First-principles data

MGGAC run on LaH2I [R-3m], sheet, 2 layers finished: electron affinity (EA) = 3.86 eV
r²SCAN run on YAsTe [P4/nmm], neutral vacant Te site, 48-atom cell finished: average displacement of first-nearest-neighbor atoms away from the defect site = 0.156 Å, largest atomic shift in the host crystal = 0.195 Å
B3LYP run on Ta2O5 [Cmmm] finished: calculated width of the largest electronic gap close to E_F = 3.921 eV, calculated HOMO-LUMO energy gap ΔE_HL = 3.921 eV; vs experiment: Ta2O5 (phase not stated): band gap = 3.9 eV
HISS+SOC run on Ga4AlP4Sb [Cm], (010)-oriented surface, 7.9 Å film finished: calculated energy band gap = 2.02 eV
r²SCAN run on Ag2Cu3Al2 [C2/m], (001)-oriented surface, 13.8 Å film finished: ⟨d_NN⟩ = 2.530 Å, slab thickness between the outermost nuclei = 12.55 Å, separation of the closest pair of atoms = 2.441 Å
r2SCAN+SOC run on BaAgZn2 [R-3m], (11-20) surface, 6.7 Å film finished: work function = 2.98 eV
r2SCAN+SOC run on Cu2SiSe4 [I-42m], (101)-oriented surface, 14.2 Å film finished: electronic density of states near the Fermi level (within about 0.2 eV) = 0.722 states/eV per atom
rVV10 run on HfZr3S8 [R-3m], sheet, 2 layers finished: electron affinity (EA) = 5.44 eV
r2SCAN+D3(BJ) run on 2H-tungsten disulfide, Sn substitutional on S, 1 in 16 finished: substitution energy E_sub = 3.75 eV
WC run on Ta2MoN3 [Pmc2_1] (remark: doubtful: it includes the strain energy of another functional's geometry) finished: formation enthalpy = -1.18 eV/atom
r2SCAN-L run on Zr3Pd5 [P4/mmm] (remark: doubtful: it includes the strain energy of another functional's geometry) finished: formation enthalpy = -0.70 eV/atom
r²SCAN run on In3Al3P2Sb4 [P1], neutral P vacancy (next to 3 Al and 1 In), 24-atom cell, from the pure elements finished: defect formation enthalpy ΔH_f = 3.19 eV
LDA run on LiIrGa2 [Fm-3m], Sn substituting for Ga, 1 in 16 (remark: doubtful: it includes the strain energy of another functional's geometry) finished: substitution energy E_sub = 0.63 eV
rigid-ion Morse (force field) run on SrMgO2 [P3_121] finished: compression modulus = 78 GPa
r²SCAN run on platinum silicide, (101) thin film, about 8 Å thick finished: work function = 4.70 eV
r2SCANh run on Cr3AgO8 [P-1], Mo substitutional on Cr (6-fold site), 1 in 9 (remark: doubtful) finished: calculated width of the largest electronic gap close to E_F = 0.822 eV
HSE06 run on TaNb5Se24I2 [Cccm] (remark: doubtful: it includes the strain energy of another functional's geometry) finished: mixing enthalpy with respect to P4/mnc Nb3Se12I and P4/mnc Ta3Se12I = -4.084 meV per atom
r²SCAN run on BaCa2Br6 [P-31m], neutral vacant Br site, 27-atom cell, from the pure elements finished: defect formation enthalpy ΔH_f = 4.49 eV
r²SCAN run on Cu2InAlS4 [I-42m] finished: lattice constant a = 5.414 Å, c = 10.73 Å, volumetric mass density = 4.192 g/cc, ⟨d_NN⟩ = 2.304 Å, separation of the closest pair of atoms = 2.267 Å
HSE06 run on Ti2Ga5 [P4/mbm] (remark: doubtful: it includes the strain energy of another functional's geometry) finished: formation enthalpy = -0.42 eV/atom
SevenNet-0 (machine-learned potential) run on V5Ru2Fe [I4/mmm], (100)-oriented surface, 10.3 Å film finished: surface energy γ = 2.40 J m-2
HSE06+D3(BJ) run on 1T-zirconium disulfide finished: calculated energy band gap = 1.68 eV; vs experiment: band gap = 1.68 eV (n-type)
r²SCAN run on TaRhCu3Ni [R3m] finished: electronic density of states near the Fermi level (within about 0.4 eV) = 0.580 states/eV per atom, polycrystalline shear modulus in the Voigt-Reuss-Hill approximation = 96.09 GPa, Hill-averaged Young's modulus = 252.5 GPa, mixing enthalpy with respect to F-43m TaRhNi4 and F-43m TaRhCu4 = 13.89 meV per atom, Poisson's ratio from the Hill-averaged bulk and shear moduli = 0.314, isotropic aggregate V_P = 5.456 km s⁻¹
MACE-MPA-0 (machine-learned potential) run on Ni3Pt [P6_3/mmc] finished: polycrystalline shear modulus in the Voigt-Reuss-Hill approximation = 75.16 GPa, Hill-averaged Young's modulus = 201.1 GPa, second-order elastic constant C11 = 327.3 GPa, second-order elastic constant C12 = 171.6 GPa, second-order elastic constant C13 = 132.6 GPa, second-order elastic constant C33 = 330.5 GPa
MACE-MPA-0 (machine-learned potential) run on Ti3MoCo2 [P4/mmm] finished: second-order elastic constant C44 = 42.30 GPa, Poisson's ratio from the Hill-averaged bulk and shear moduli = 0.368, isotropic aggregate V_P = 5.699 km s⁻¹, speed of sound (shear waves, polycrystal) = 2.601 km s⁻¹, θ_D from elastic constants = 361.4 K
AM05 run on AuAg4Zn4 [I4/mmm], (110)-oriented surface, 18.6 Å film (remark: doubtful: it includes the strain energy of another functional's geometry) finished: surface energy γ = 1.29 J m-2
GGA-PBEsol run on NaVO2F2 [P21], Pb substituting for Na, 1 in 4 finished: net spin magnetization integrated over the cell = 1 μ_B, max. atomic spin moment m_s = 0.281 μ_B
GGA-PBEsol run on Nb4W5Mo [P4/mmm], Ta substitutional on Nb (site 1 of 2), 12.5% Ta finished: electronic density of states near the Fermi level (within about 0.4 eV) = 0.561 states/eV per atom
LDA run on Ti4BiN2S [P-6m2], Zr substitutional on Ti (site 1 of 2), 1 in 16 (remark: doubtful: it includes the strain energy of another functional's geometry) finished: substitution energy E_sub = 0.08 eV
GGA-PBEsol run on CdSc2In [C2/m] finished: θ_D from elastic constants = 279.2 K
r²SCAN run on Zn2PBr [I-42d], neutral antisite P on the Br sublattice, 32-atom cell, from the pure elements finished: defect formation enthalpy ΔH_f = 3.13 eV
MACE-MPA-0 (machine-learned potential) run on Ti6Ir7Al16 [Fm-3m] finished: formation enthalpy = -0.76 eV/atom